With r2SCAN+rVV10, we obtain for Ba₄RhCuZn₂ (P6̄m2, No. 187) a cell volume per atom of 36.4 Å^3/atom. With r2SCAN+rVV10, we obtain for BaPd₂Bi₂ (P2₁/m, No. 11) a cell volume per atom of 26.0 Å^3/atom.